formula, space group, case, functional, remark, formation energy [eV]
Hg7SeTe6, Cm, "neutral Hg-on-Te antisite (site 4 of 6), 42-atom cell, from the pure elements", GGA-PBEsol, doubtful, 1.51
Ti3Te5, P-1, "neutral Ti vacancy (site 4 of 4), 32-atom cell, Te-rich", r²SCAN, -, 0.24
In4GaNAs4, I-4, "neutral In-on-As antisite, 30-atom cell, from the pure elements", SevenNet-0 (machine-learned potential), -, 1.18
strontium copper germanide (Sr₃Cu₂Ge₃), #63, "neutral Sr-site vacancy (VSr) (9-fold site), 32-atom supercell, referenced to the pure elements", r²SCAN, -, 2.65
CuHf2Bi3, P-4m2, "neutral Hf interstitial, 24-atom cell, from the pure elements", r2SCAN+SOC, doubtful: it includes the strain energy of another functional's geometry, 1.39
Mo₄SSe₂Te₅, #156, "neutral Se-site vacancy (VSe) (site 2 of 2), 36-atom supercell, referenced to the pure elements", HSE06, doubtful: it includes the strain energy of another functional's geometry, 3.54
Ba-Mg-Au compound BaMgAu, #157, "neutral Mg-on-Ba antisite (MgBa), 27-atom supercell, referenced to the pure elements", HSE06, doubtful: it includes the strain energy of another functional's geometry, 0.57
Cs2InCl5, I4mm, "neutral Cl vacancy (5-fold site), 32-atom cell, from the pure elements", WC, doubtful: it includes the strain energy of another functional's geometry, 3.00